Calculated properties

a-Si3N4 with an areal density of 4.3 per nm² for NH2 and 4.3 per nm² for NH, reaction [C2F3O2]* + Hf(NMe2)4 → NMe2* + [C2F3O2]Hf(NMe2)3 (Hf(NMe2)4 = tetrakis(dimethylamido)hafnium) at a full inhibitor layer of CF3COOH (bound by CF3COOH + NH2* → C2O2F3* + NH3; 3.4 per nm²), A = 1.16 nm², P = 10 Pa
functional: transition-state theory on r2SCAN+rVV10
remark: not checked against measurements; an unconfirmed saddle; its edge-sharing tetrahedra may be unusually reactive; one patch of a glass that a learned potential made; the slab has a lower form; with estimated vibrations
log₁₀ of the Arrhenius prefactor for the surface reaction starting from the adsorbed state, in s⁻¹, at 250 °C: 9.2
log10[k(250 °C)/s⁻¹] for the adsorbed precursor state reacting: -16.1

O-site vacancy in a stack of orthorhombic Hf0.5Zr0.5O2 between two TiN(111) contacts with O added at an areal density of 5.6 nm⁻², at interface 2, 1.3 Å away from the last atomic plane of the electrode, bonded to 3×Ti and 1×Zr, 6.3×10¹³ cm⁻²
functional: PBEsol
remark: one site in one model; not checked against measurements
E_f at the electrode's EF (O2 molecule reference): 5.41 eV
O scavenging energy, site to electrode interstitial (negative if favorable): 6.50 eV
scavenging energy for moving this site's O into an existing N vacancy in the electrode (negative = favourable): 0.83 eV
energy change on moving this site's O atom to the closer interface (negative if energetically favorable): 1.79 eV

amorphous In-Ga-Zn oxide (In:Ga:Zn = 4:2:3), O atom (bonded to 2 In and 1 Ga; 3.27 Å from the defect) at interstitial H (charge -1; as a hydroxyl; nearest metals Zn at 2.4 Å, Zn at 2.6 Å, Ga at 2.7 Å, In at 2.8 Å and In at 2.8 Å)
functional: LAK on r2SCAN geometries
remark: such values missed their lab check; a learned potential made the glass; metals trap two of the electrons, and in HSE06 such forms are almost never as stable as charge +1
oxygen-17 quadrupolar coupling C_Q: 4.65 MHz

amorphous form of Ga2O3, Ga atom (bonded to 4 O; 3.43 Å from the defect) at an O vacancy (charge +2; the missing O was bonded to 3 Ga; nearest metals Ga at 2.2 Å, Ga at 2.4 Å, Ga at 2.7 Å, Ga at 3.4 Å and Ga at 3.5 Å)
functional: LAK on r2SCAN geometries
remark: such values missed their lab check; a learned potential made the glass
C_Q(⁷¹Ga): 22.1 MHz

bare GaN(10-10), B atom (in BCl2; bonded to 2 Cl, and to N of the surface) of reacted BCl3 (split into BCl2 (on N) and Cl (on Ga)), coverage 1.01 per nm²
functional: PBEsol ΔSCF on r2SCAN+rVV10 geometries
remark: not checked against measurements; other products may be lower; less sure, as electrons probably drifted into a level that the hole pulls down
B 1s core-level shift with respect to B bound to 3 Cl atoms in gaseous BCl3: -2.36 eV

InGaZnO4 [P2/m], Si_Ga–Si_Ga complex, Ga and Zn ordered in rows, charge +2, Ci but nearly C2h symmetry, local vibrational mode: the highest of 8
functional: HSE06 at r2SCAN's lattice
remark: its lab check passed, but had no case like this
harmonic vibrational frequency: 949 cm^-1

Si(110), with one H on each top Si atom, band of the bend of SiH bonded to three Si (24 modes per cell), 1.3 nm² cell
functional: rev-vdW-DF2
remark: not checked against measurements
infrared intensity per cell for polarization perpendicular to the surface: 14 km/mol

gaseous FeF2(CO)3⁻, doublet, anion of: tricarbonyldifluoroiron
functional: r2SCAN-D4//ωB97X-D3(BJ)
remark: the quartet is spin-contaminated, so the true gap may differ much; a ground state's spin is unsure
Eel(quartet) − Eel(doublet): 0.94 eV

Ag(100) surface carrying 9.0 adsorbed bromine atoms per nm², with no termination before adsorption, reaction Br(g) → Br(surface), simulation cell with a 1.33 nm² cross-section parallel to the surface
functional: r2SCAN+rVV10
remark: this method missed its lab check; a rebuilt layer, which a real surface needn't reach
average reaction energy from zero to this coverage: -2.76 eV

gas-phase dissociative electron attachment e⁻ + PhNMe2 → C8H10N⁻ (SMILES [CH2]N(C)c1ccccc1) + H, parent molecule: N,N-dimethylaniline
functional: ωB97M-V//ωB97X-D3(BJ)
remark: not checked against measurements
Eth (thermochemical, 0 K): 3.57 eV

α-cristobalite SiO2(101) with 4.9 single silanols per nm², reaction O-WCl4* + AlHMe2 → O-WHCl3* + AlMe2Cl (ligand swap with a co-reactant; following O-H* + WCl5 → O-WCl4* + HCl; the grafted W is bonded to one O and one OH of the surface), 1.63 nm² cell
functional: rev-vdW-DF2//r2SCAN+rVV10
remark: not checked against measurements
activation barrier relative to the adsorbed state: 0.19 eV
transition-state energy relative to the separated reactants: -1.34 eV
backward barrier from the adsorbed products: 0.27 eV
energetic span of the reaction path, desorption included (largest rise from any state to a later one): 0.98 eV

Ir [Fm-3m], Ir-site Be at the energy barrier top for 1/6[11-2] shear on (111)
functional: RPBE on r2SCAN geometries
remark: not checked against measurements
segregation energy at the site closest to the fault plane (negative = bound): -0.090 eV
ΔE_seg (most favorable site near the fault, negative = segregation favored): -0.077 eV

clean molybdenum (110) surface, tetrakis(dimethylamido)hafnium adsorbed on a full inhibitor layer of butanal (bound by butanal → C4H7O* + ½ H2; 5.9 per nm²), A = 1.54 nm², P = 10 Pa
functional: transition-state theory on r2SCAN+rVV10
remark: not checked against measurements; with estimated vibrations
log10(equilibrium coverage) of the molecularly adsorbed species at 250 °C, as a fraction of sites and with reactions neglected: -10.2

amorphous In-Ga-Zn oxide (In:Ga:Zn = 1:3:2), In atom (bonded to 6 O; 3.00 Å from the defect) at interstitial H (charge +1; as a hydroxyl; nearest metals Ga at 2.4 Å, Zn at 2.5 Å, Ga at 2.9 Å, In at 3.0 Å and In at 3.0 Å)
functional: r²SCAN
remark: not checked against measurements; a learned potential made the glass; without the cell's charged background, about 0.2 eV higher per unit of positive charge; with the core hole its sign may differ
In 1s BE shift (initial state only) vs. mean In BE of the defect-free film: 0.69 eV
In 1s BE shift (initial state only, same atom, defective minus pristine): 0.14 eV

the aqueous cleavage of the Si-Ge bond of SiH(SiH3)2-GeH3 (a cluster model of SiGe) by OH⁻, 3 further explicit waters, etchant at 1 mol/L, associative path
functional: ωB97M-V/SMD//B3LYP-D4
remark: this method missed its lab check
electronic energy of the product complex relative to the isolated reactants: -96.3 kJ mol⁻¹

Σ9 (114)[1-10] symmetric tilt grain boundary in bcc Fe
functional: PBEsol
remark: not checked against measurements
work of separation of the interface: 4.69 J/m2

w-AlN with 8.33% La on the cation sublattice, ordered as complete columns parallel to c, Al44La4N48 supercell, cell relaxed to zero stress, no domain walls
functional: r2SCAN+rVV10
e33 (clamped-ion): -0.54 C/m2
internal-strain part of the piezoelectric stress constant e33: 1.57 C/m2
C33 at fixed internal atomic coordinates: 461 GPa

A-type La2O3, N_O–Vac_La complex, most favourable atomic arrangement for each defect charge
functional: r²SCAN
remark: the supercell may bias an open shell's anisotropy; not checked against measurements
dE_f/dε_∥ ((001) biaxial strain, tension positive, charge state +1, EF = E_VBM): 113 meV/%
strain derivative of the defect formation energy for uniaxial stress along [100] (tensile strain positive), charge state +1, EF at the VBM, minimum over defect orientations: 11 meV/%
upper limit over orientations of the formation energy vs. tensile strain slope, uniaxial stress along [100], charge +1, Fermi energy at the valence band edge: 27 meV/%

H3O⁺-assisted cleavage of the Si–O bond by HF in water for the Si(OSiH3)2Cl-OSiH3 cluster model of SiO2, explicit solvation by 3 extra waters, 1 molar etchant in preassociated form, associative channel
functional: ωB97M-V/C-PCM//B3LYP-D4
remark: this method missed its lab check
Gibbs energy of activation at 25 °C taken as the largest increase from the reactants or any preceding minimum: 86.0 kJ mol⁻¹
per-bond log10 TST rate (rate in s⁻¹) for 1 M preassociated etchant at T = 25 °C: -2.3

2-atom aluminum cluster on an unsupported MoS2 monolayer with one out of 16 upper-layer S atoms missing, lowest-energy structure found, unreacted with the surface
functional: PBEsol
remark: the same calculation in r2SCAN+rVV10 missed its lab check; the flat form isn't level
energy per metal atom referenced to the bulk phase of the metal: 0.55 eV
mean adsorption energy per atom relative to free atoms (positive = exothermic): 3.26 eV

body-centered cubic Nb, (001) surface orientation, in-plane transport direction orthogonal to [100], no grain boundaries, purely diffuse surface scattering
functional: r2SCAN + a Boltzmann size-effect model
remark: the phonons aren't converged
thin-film resistivity at 295 K and 5 nm thickness: 24.2 micro-ohm cm
thin-film resistivity at 295 K and 10 nm thickness: 21.8 micro-ohm cm
thin-film resistivity at 295 K and 20 nm thickness: 20.6 micro-ohm cm

near-interface H interstitial in the m-HfO2(001)/a-SiO2 stack, 4.4 Å into the amorphous SiO2 from interface 2, bonded to 1 O at charge +1, bonded to 1 Si at charge -1, Fermi level at the VBM of monoclinic HfO2, against H2 molecules
functional: HSE06
remark: one site in one model; its depth differs with its charge; not checked against measurements
formation energy (q = +1): -2.31 eV

tetragonal-phase HfO2 with space group P42/nmc, relaxed lattice, no epitaxial constraint
functional: r2SCAN+rVV10
mean Born dynamical charge of Hf: 5.28 e
mean Born dynamical charge of O: -2.64 e

Al2O3, recoil event initiated on the oxygen sublattice, corundum, PKA CN = 4 (Al), N = 190 atoms, T = 0 K, impulse ~3° off [10-10] and 39° off a PKA→ligand vector, impact parameter b = 0.2 Å for the O atom 2.9 Å ahead
functional: r2SCAN molecular dynamics
maximum PKA displacement at a recoil energy of 11.9 eV: 1.31 Å
maximum PKA displacement at a recoil energy of 14.3 eV: 1.45 Å
maximum PKA displacement at a recoil energy of 17.2 eV: 1.63 Å
maximum PKA displacement at a recoil energy of 20.6 eV: 1.88 Å
maximum PKA displacement at a recoil energy of 24.8 eV: 2.52 Å
maximum PKA displacement at a recoil energy of 29.7 eV: 3.25 Å